DFT results

When RhAg$_{2}$RbF$_{6}$ (R$\bar{3}$, #148) (under biaxial strain of +0.8% in the (11$\bar{2}$0) plane) is calculated with PBEsol, the energy relative to the unstrained cell is 0.266 meV/atom and the mean in-plane stress, positive in tension is 0.323 GPa.